DFT results

Formula  Symmetry  Theory  Result
ScSi2O6  C2/m  r2SCAN  ΔEf -2.96 eV per atom
trigonal Be3SiB2  P3_1, #144  HSE06  theoretical lowest direct bandgap 0.79 eV
HfTiReAu  P4/nmm  r2SCAN  ΔEf -0.37 eV per atom
Sc3HfIrPt3BiSb3  R3m  PBEsol  cell volume per atom 21.2 Å3/atom
trigonal La2Zn3P4 (lanthanum zinc phosphide)  P-3m1, #164  r2SCAN+rVV10  cell volume per atom 21.8 Å3/atom
triclinic HfWO5 (hafnium tungsten oxide)  P-1, #2  HSE06+D3  theoretical lowest direct bandgap 4.66 eV; density 8.81 g/cm^3
orthorhombic IrSbTe4  Pca2_1, #29  r2SCAN+rVV10  theoretical Eg 0.00 eV
tetragonal TiReO4 (titanium rhenium oxide)  I4_1md, #109  r2SCAN+U  maximum altermagnetic splitting ΔE_max 0.57 eV; average altermagnetic spin splitting 0.123 eV; E(lowest non-altermagnetic order) − E(lowest altermagnetic order) 2.0 meV per magnetic atom